Computed values

Task: estimate the HSE06 on r2SCAN geometries result for an In atom (bonded to 5 O at 2.05 to 2.24 Å) (the lower in coupling of 2 such) in amorphous InGaZnO4 of low density (4.75 g/cm³) (defect-free, quenched sample 3) (remark: such values missed their lab check, which had only other elements; a learned potential made the glass).
Answer: C_Q (e²qQ/h) of ¹¹⁵In -224 MHz

Task: estimate the LAK on r2SCAN geometries result for an In atom (bonded to 6 O; 3.97 Å from the defect) at interstitial H (charge -1; as a hydroxyl; nearest metals Ga at 2.5 Å, Zn at 2.7 Å, In at 2.8 Å, Ga at 3.4 Å and Zn at 3.6 Å) in amorphous 1:1:4 indium-gallium-zinc oxide (remark: such values missed their lab check, which had only other elements; a learned potential made the glass; metals trap two of the electrons, and in HSE06 such forms are almost never as stable as charge +1; includes a lasting rearrangement of the glass).
Answer: C_Q (e²qQ/h) of ¹¹⁵In 65 MHz

Task: estimate the HSE06 on r2SCAN geometries result for an In atom (bonded to 5 O; 3.62 Å from the defect) at an O vacancy holding one H (charge -1; as H on metal; the missing O was bonded to 3 In; nearest metals Ga at 1.6 Å, In at 2.1 Å, In at 2.1 Å, In at 2.2 Å and In at 3.9 Å) in amorphous In-Ga-Zn oxide (In:Ga:Zn = 10:1:1) (remark: such values missed their lab check, which had only other elements; a learned potential made the glass; it may ionize in a larger cell; metals trap two of the electrons, and in HSE06 such forms are almost never as stable as charge +1).
Answer: C_Q (e²qQ/h) of ¹¹⁵In 209 MHz

Q: What does r²SCAN give for an In atom (bonded to 5 O; 3.16 Å from the defect) at interstitial H (charge -1; as H on metal; nearest metals In at 1.8 Å, In at 1.9 Å, In at 3.2 Å, In at 3.3 Å and In at 3.4 Å) in amorphous-phase In2O3 (remark: such values missed their lab check, which had only other elements; a learned potential made the glass; usually not the lowest form at this charge; includes a lasting rearrangement of the glass)?
A: The C_Q (e²qQ/h) of ¹¹⁵In is 250 MHz and the quadrupolar asymmetry parameter η_Q is 0.74.

Task: estimate the LAK on r2SCAN geometries result for an In atom (bonded to 6 O at 2.07 to 2.44 Å) in amorphous 2:2:1 indium-gallium-zinc oxide (pristine, quenched model 2) (remark: such values missed their lab check, which had only other elements; a learned potential made the glass).
Answer: C_Q (e²qQ/h) of ¹¹⁵In 226 MHz

Q: What does LAK on r2SCAN geometries give for an In atom (bonded to 5 O; 3.72 Å from the defect) at an O vacancy holding two H (charge +2; as one H on metal and a hydroxyl; the missing O was bonded to 1 In and 3 Zn; nearest metals Zn at 1.8 Å, In at 2.0 Å, Zn at 2.4 Å, Zn at 2.4 Å and In at 3.6 Å) in amorphous 5:1:6 indium-gallium-zinc oxide (remark: such values missed their lab check, which had only other elements; a learned potential made the glass; includes a lasting rearrangement of the glass)?
A: The C_Q (e²qQ/h) of ¹¹⁵In is 105 MHz.

Q: What does r2SCAN with semicore states give for an In atom (bonded to 6 O at 2.09 to 2.61 Å) in amorphous 2:1:1 indium-gallium-zinc oxide (pristine, quenched model 2) (remark: such values missed their lab check, which had only other elements; a learned potential made the glass)?
A: The C_Q (e²qQ/h) of ¹¹⁵In is 170 MHz.

Task: estimate the r²SCAN result for an In atom (bonded to 5 O; 3.95 Å from the defect) at interstitial H (charge -1; as a hydroxyl; nearest metals Ga at 2.5 Å, In at 2.8 Å, Zn at 2.8 Å, Zn at 3.2 Å and Ga at 3.3 Å) in amorphous 3:1:2 indium-gallium-zinc oxide (remark: such values missed their lab check, which had only other elements; a learned potential made the glass; it may ionize in a larger cell; metals trap two of the electrons, and in HSE06 such forms are almost never as stable as charge +1).
Answer: C_Q (e²qQ/h) of ¹¹⁵In 166 MHz and quadrupolar asymmetry parameter η_Q 0.24

Task: estimate the r²SCAN result for an In atom (bonded to 6 O; 3.98 Å from the defect) at an O vacancy holding one H (charge +1; as H on metal; the missing O was bonded to 2 In and 2 Ga; nearest metals Ga at 2.0 Å, In at 2.1 Å, Ga at 2.3 Å, In at 2.7 Å and Ga at 3.3 Å) in non-crystalline In-Ga oxide of metal composition In:Ga = 3:1 (remark: such values missed their lab check, which had only other elements; a learned potential made the glass).
Answer: C_Q (e²qQ/h) of ¹¹⁵In 160 MHz and quadrupolar asymmetry parameter η_Q 0.34

Q: What does HSE06 on r2SCAN geometries give for an In atom (bonded to 5 O; 3.90 Å from the defect) at an O vacancy (charge +2; the missing O was bonded to 2 In and 1 Zn; nearest metals Zn at 2.2 Å, In at 2.3 Å, In at 2.7 Å, Zn at 3.2 Å and In at 3.3 Å) in amorphous In-Ga-Zn oxide (In:Ga:Zn = 5:1:3) (remark: such values missed their lab check, which had only other elements; a learned potential made the glass)?
A: The C_Q (e²qQ/h) of ¹¹⁵In is -178 MHz.

Q: What does r²SCAN give for an In atom (bonded to 6 O; 2.56 Å from the defect) at interstitial H (charge -1; as a hydroxyl; nearest metals In at 2.3 Å, Zn at 2.4 Å, In at 2.6 Å, In at 2.7 Å and In at 3.4 Å) in amorphous 4:1:1 indium-gallium-zinc oxide (remark: such values missed their lab check, which had only other elements; a learned potential made the glass; it may ionize in a larger cell; metals trap two of the electrons, and in HSE06 such forms are almost never as stable as charge +1; includes a lasting rearrangement of the glass; the sign means little, as η is near 1)?
A: The C_Q (e²qQ/h) of ¹¹⁵In is 235 MHz and the quadrupolar asymmetry parameter η_Q is 0.90.

Task: estimate the r²SCAN result for an In atom (with a share of the trapped electrons; neighbours O at 2.12, 2.16 and 2.23 Å; nearest metal In at 2.84 Å; 2.12 Å from the defect) at an O vacancy (charge 0; the missing O was bonded to 4 In; nearest metals In at 2.1 Å, In at 2.2 Å, In at 2.6 Å, In at 2.7 Å and Zn at 3.3 Å) in amorphous In-Zn oxide (In:Zn = 5:1) (remark: such values missed their lab check, which had only other elements; a learned potential made the glass; the structure isn't a minimum in HSE06; the sign means little, as η is near 1).
Answer: C_Q (e²qQ/h) of ¹¹⁵In 169 MHz and quadrupolar asymmetry parameter η_Q 0.98

Task: estimate the r²SCAN result for an In atom (bonded to 6 O at 2.12 to 2.30 Å) in amorphous In-Ga-Zn oxide (In:Ga:Zn = 1:1:2) (defect-free, quenched sample 6) (remark: such values missed their lab check, which had only other elements; a learned potential made the glass).
Answer: C_Q (e²qQ/h) of ¹¹⁵In -128 MHz and quadrupolar asymmetry parameter η_Q 0.75

Q: What does LAK on r2SCAN geometries give for an In atom (bonded to 5 O; 2.56 Å from the defect) at interstitial H (charge -1; as H on metal; nearest metals Zn at 1.6 Å, Zn at 1.7 Å, In at 2.6 Å, In at 2.7 Å and In at 3.5 Å) in amorphous 3:1:1 indium-gallium-zinc oxide (remark: such values missed their lab check, which had only other elements; a learned potential made the glass; usually not the lowest form at this charge; includes a lasting rearrangement of the glass)?
A: The C_Q (e²qQ/h) of ¹¹⁵In is -313 MHz.

Task: estimate the r²SCAN result for an In atom (bonded to 5 O; 2.94 Å from the defect) at an O vacancy (charge +2; the missing O was bonded to 2 In and 1 Ga; nearest metals Ga at 2.0 Å, In at 2.0 Å, In at 2.9 Å, In at 3.4 Å and Ga at 3.5 Å) in amorphous 1:2:1 indium-gallium-zinc oxide (remark: such values missed their lab check, which had only other elements; a learned potential made the glass; includes a lasting rearrangement of the glass; the sign means little, as η is near 1).
Answer: C_Q (e²qQ/h) of ¹¹⁵In 131 MHz and quadrupolar asymmetry parameter η_Q 0.93

Task: estimate the LAK on r2SCAN geometries result for an In atom (bonded to 6 O; 3.28 Å from the defect) at an O vacancy (charge +2; the missing O was bonded to 3 In and 1 Zn; nearest metals In at 2.1 Å, Zn at 2.1 Å, In at 2.3 Å, In at 2.7 Å and In at 3.3 Å) in amorphous 2:1:2 indium-gallium-zinc oxide (remark: such values missed their lab check, which had only other elements; a learned potential made the glass).
Answer: C_Q (e²qQ/h) of ¹¹⁵In -231 MHz

Task: estimate the HSE06 on r2SCAN geometries result for an In atom (bonded to 5 O; to 6 O without the defect; 2.03 Å from the defect) at an O vacancy (charge +2; the missing O was bonded to 1 In and 3 Ga; nearest metals In at 2.0 Å, Ga at 2.2 Å, Ga at 2.4 Å, Ga at 2.8 Å and Ga at 3.3 Å) in non-crystalline In-Ga oxide of metal composition In:Ga = 1:5 (remark: such values missed their lab check, which had only other elements; a learned potential made the glass; includes a lasting rearrangement of the glass).
Answer: C_Q (e²qQ/h) of ¹¹⁵In 321 MHz